DFT results

At the PBEsol level, Zn6CdO7 [Imm2, orthorhombic] shows a hole mass (harmonic mean over directions) of 0.230 m_e. At the PBE level, AlGaIn2O6 [Cm, monoclinic] (+1% biaxial strain in the (100) plane, other dimensions held) (remark: doubtful) shows a hole mass (harmonic mean over directions) of 4.808 m_e. According to rev-vdW-DF2, Sn3CdO4 [C2/m] (on the lattice of Sn3GeO4) has a hole mass (harmonic mean over directions) of 1.154 m_e. According to PBEsol, LiNaS2 [P3m1, trigonal] (remark: doubtful) has a hole mass (harmonic mean over directions) of 0.840 m_e. At the BLYP level, LiTaO3 [P4/mbm] shows a hole mass (harmonic mean over directions) of 1.749 m_e. According to RPBE, Ga2InAl5Sb2As6 [Pm, monoclinic] has a hole mass (harmonic mean over directions) of 0.298 m_e. At the LDA level, SnGe3S4 [Pm, monoclinic] shows a hole mass (harmonic mean over directions) of 0.429 m_e. According to PBEsol, InSc2YN4 [Pmmm, orthorhombic] (remark: doubtful) has a hole mass (harmonic mean over directions) of 0.569 m_e. At the r²SCAN level, GeBi4Te7 [P-3m1] shows a hole mass (harmonic mean over directions) of 0.084 m_e. At the vdW-DF-C09 level, Al3GaZn2O8 [Cm, monoclinic] (-3% uniaxial strain along [001]) (remark: doubtful) shows a hole mass (harmonic mean over directions) of 1.483 m_e. At the LDA level, Sc3Ga2Al3N8 [Pm] (remark: doubtful) shows a hole mass (harmonic mean over directions) of 4.247 m_e. At the PBEsol level, Ti2SrBaO6 [Amm2, orthorhombic] (remark: doubtful) shows a hole mass (harmonic mean over directions) of 1.148 m_e.